First-principles data

With SevenNet-l3i5 (machine-learned potential), we obtain for As1 Ni2 P1 Zn2 (#99) a frequency of the lowest Γ-point optical mode (negative values denote imaginary frequencies) of -118.0 1/cm.
Calculations on Ge3 Se2 Sn1 Te2 (#6) with rev-vdW-DF2 yield a distance from selenium to the closest atom in its first coordination shell of 2.581 Å and a maximum first-shell bond length around selenium of 3.198 Å.